Computed values

formula, space group, theory, shear modulus [GPa], Young's modulus [GPa], experimental value
PrSn2, Cmmm, r²SCAN, 31, 77, -
monoclinic Na2PdBr6, P2_1/c, r2SCAN+rVV10, 9, 24, -
orthorhombic Pr2Au5Zn5, Pmmm, r2SCAN+rVV10, 41, 111, -
orthorhombic La4Au2O, Cmce, r²SCAN, 20, 55, -
tetragonal MgHf4N5, I4/m, r2SCAN+rVV10, 187, 453, -
Ti2P, P-62m, r²SCAN, 94, 238, -
tetragonal UPt2Zn4, P4_2/mnm, r²SCAN, 29, 81, -
rhombohedral Pb24CuSn7Te32, R3m, r2SCAN+rVV10, 21, 53, -
CoCu3Al6, P3m1, r²SCAN, 90, 218, -
monoclinic Ge3SbTe6, P2_1/m, r2SCAN+rVV10, 14, 36, -
TlAgCdTe3, Cm, r2SCAN+rVV10, 12, 33, -
HfTi2C2, R-3m, r²SCAN, 50, 136, -
Fe7Ni5, Cmmm, r²SCAN, 64, 171, -
hexagonal MnAl5, P-62m, r²SCAN, 58, 139, -
RuTaO4, I41md, r²SCAN, 99, 264, -
hexagonal KCd(CO3)F, P-6c2, r2SCAN+rVV10, 22, 57, -
AgGe2Te3, Immm, r2SCAN+rVV10, 27, 70, -
orthorhombic Ac4AsTe3, Cmmm, r2SCAN+rVV10, 29, 74, -
HfTaRe, P4/nmm, r²SCAN, 106, 269, -
cubic Re2Co21B6, Fm-3m, r²SCAN, 113, 297, -
monoclinic Sc2Ti3Si4, P2_1/c, r²SCAN, 91, 220, -
tetragonal Sc5SiS4, I4/m, GGA-PBEsol, 62, 155, -
tetragonal TlPb4Se5, I4/mmm, r2SCAN+rVV10, 23, 60, -
monoclinic Zr3GeAs5, Pm, r²SCAN, 78, 192, -
triclinic PtZn15Sn16Sb16P16, P1, r2SCAN+rVV10, 32, 83, -
tetragonal iron(II) oxide, I4/mmm, r2SCAN+U, 57, 152, "FeO (cubic, Fm-3m): shear modulus 46.8 GPa (single crystal, isotropic average from single-crystal constants, nonstoichiometric wüstite, zero-pressure value of linear fit, GHz ultrasonic interferometry)"
monoclinic Ca2MnZrO6, P2_1/c, r2SCAN+U, 101, 256, -
Tl2MgSiSe4, I-42m, r2SCAN+rVV10, 15, 39, -
orthorhombic ScPtSi, Pnma, r2SCAN+rVV10, 69, 182, -
hexagonal Sc6FeSb2, P-62m, r²SCAN, 45, 113, -
orthorhombic La4GeTe3, Cmmm, r2SCAN+rVV10, 32, 81, -
orthorhombic BaAu, Pnma, r2SCAN+rVV10, 14, 38, -